Computed values

At the r2SCAN level, La4AgAu3Si4 (Imm2, No. 44) shows an average bond length from Ag to its 3 closest atoms of 2.550 angstrom.